Computed values

When an ordered monolayer of the alcohol C8H18O (R-OH → RO* + H*, R = octyl, H* on a surface anion) on adsorbate-free hexagonal-phase La2O3(0001) (coverage 2.99 molecules nm⁻², 2 per surface cell) is calculated with BEEF-vdW on rev-vdW-DF2 geometries (remark: this kind of calculation missed its lab check; such changes were mostly too negative; includes a rearrangement of the surface), the work function change upon coating (vacuum level shift, no band bending) is -1.05 eV.
We ran BEEF-vdW on rev-vdW-DF2 geometries on an ordered monolayer of the thiol C12H23F3S (R-SH → RS* + ½ H2, R = 12,12,12-trifluorododecyl) on clean Ag(111) (coverage 3.97 molecules nm⁻², 2 per surface cell) (remark: this kind of calculation missed its lab check; without the metal adatoms that real thiolates bind; such changes were mostly too negative) and found that its Φ_coated − Φ_uncoated is 0.63 eV.
We ran BEEF-vdW on rev-vdW-DF2 geometries on an ordered monolayer of the silanetriol C11H27NO3Si (O-H* + R-Si(OH)3 → O-Si(OH)2R* + H2O, R = 11-aminoundecyl) on α-Al2O3(0001) hydroxylated to 15.3 bridge-bonded OH per nm² (coverage 3.41 molecules nm⁻², 2 per surface cell) (remark: this kind of calculation missed its lab check; such changes were mostly too negative; the silanes aren't cross-linked) and found that its work function change upon coating (vacuum level shift, no band bending) is 1.04 eV.
When an ordered monolayer of the thiol C12H10S (R-SH → RS* + H*, R = biphenyl-4-yl, H* on a surface anion) on clean (10-10) facet of AlN (coverage 2.59 molecules nm⁻², 2 per surface cell) is calculated with optB88-vdW on rev-vdW-DF2 geometries (remark: this kind of calculation missed its lab check; such changes were mostly too negative), the work function change upon coating (vacuum level shift, no band bending) is -0.50 eV.
We ran optB88-vdW on rev-vdW-DF2 geometries on an ordered monolayer of the alcohol C8H18O (R-OH → RO* + H*, R = octyl, H* on a surface anion) on clean (110) facet of RuO2 (coverage 3.4 molecules nm⁻², 2 per surface cell) (remark: this kind of calculation missed its lab check; r2SCAN+rVV10's magnetism here may be an artefact; such changes were mostly too negative; noisy by about 0.05 eV; without spin, though the layer may be magnetic) and found that its Φ_coated − Φ_uncoated is -0.63 eV.
We ran BEEF-vdW on rev-vdW-DF2 geometries on an ordered monolayer of the carboxylic acid C12H24O2 (R-COOH → RCOO* + ½ H2, R = undecyl) on clean Al(111) (coverage 4.84 molecules nm⁻², 1 per surface cell) (remark: this kind of calculation missed its lab check; such changes were mostly too negative; a thicker slab binds a little more weakly) and found that its Φ_coated − Φ_uncoated is -1.60 eV.
We ran BEEF-vdW on rev-vdW-DF2 geometries on an ordered monolayer of the phosphonic acid C11H26NO3P (R-PO(OH)2 → RPO3H* + ½ H2, R = 11-aminoundecyl) on clean Rh(111) (coverage 3.22 molecules nm⁻², 1 per surface cell) (remark: this kind of calculation missed its lab check; such changes were mostly too negative) and found that its Φ_coated − Φ_uncoated is -1.78 eV.
We ran r2SCAN+rVV10 on rev-vdW-DF2 geometries on an ordered monolayer of the carboxylic acid C8H8O2 (R-COOH → RCOO* + ½ H2, R = benzyl) on clean Ir(111) (coverage 5.24 molecules nm⁻², 2 per surface cell) (remark: this kind of calculation missed its lab check; such changes were mostly too negative) and found that its Φ_coated − Φ_uncoated is -2.10 eV.
When an ordered monolayer of the carboxylic acid C12H22O2 (R-COOH → RCOO* + H*, R = undec-10-enyl, H* on a surface anion) on clean anatase TiO2(101) surface (coverage 5.17 molecules nm⁻², 2 per surface cell) is calculated with optB88-vdW on rev-vdW-DF2 geometries (remark: this kind of calculation missed its lab check; such changes were mostly too negative), the work function change upon coating (vacuum level shift, no band bending) is -0.40 eV.
When an ordered monolayer of the carboxylic acid C7H6O2 (R-COOH → RCOO* + ½ H2, R = phenyl) on clean (100) facet of ZrN (coverage 4.77 molecules nm⁻², 2 per surface cell) is calculated with optB88-vdW on rev-vdW-DF2 geometries (remark: this kind of calculation missed its lab check; such changes were mostly too negative; noisy by about 0.05 eV), the Φ_coated − Φ_uncoated is -0.20 eV.
When an ordered monolayer of the thiol C6H6S (R-SH → RS* + ½ H2, R = phenyl) on clean Cu(110) (coverage 4.46 molecules nm⁻², 2 per surface cell) is calculated with rev-vdW-DF2 (remark: this kind of calculation missed its lab check; without the metal adatoms that real thiolates bind; such changes were mostly too negative; a thicker slab binds a little more weakly), the Φ_coated − Φ_uncoated is -0.69 eV.
When an ordered monolayer of the thiol C11H22S (R-SH → RS* + ½ H2, R = undec-10-enyl) on clean (110) facet of NiAl (coverage 3.46 molecules nm⁻², 2 per surface cell) is calculated with r2SCAN+rVV10 on rev-vdW-DF2 geometries (remark: this kind of calculation missed its lab check; such changes were mostly too negative), the Φ_coated − Φ_uncoated is -0.84 eV.